First-principles data

r2SCAN ΔSCF on r2SCAN+rVV10 geometries gives an F atom (bonded to Ta; F-Ta 1.85 Å) of intact adsorbed TaF5 on Si(100)-(2×1) slab with one OH at the same end of every dimer in a row and one H at the opposite end (θ = 0.85 nm⁻²) (remark: its lab check passed, but had no case like this; the surface is metastable, as it has a lower form; less sure, as electrons probably drifted into a level that the hole pulls down) a BE(F 1s) relative to E_vac of the surface prior to adsorption (single-line experimental calibration) of 690.83 eV. r²SCAN predicts that the RhAl(110)/O-terminated α-quartz SiO2(0001) coincidence interface with Ti substituted on Rh sites (solute on the most compressed Rh site, one per 1.25 nm², 10:6 cell match, 0° rotation, SiO2 strain 0.9% and -1.1%) (remark: not checked against measurements; an idealized interface, with no sites tried inside the SiO2; the partner has distorted) has an impurity segregation energy with respect to a substitutional lattice site in bulk RhAl (negative if bound) of -1.22 eV.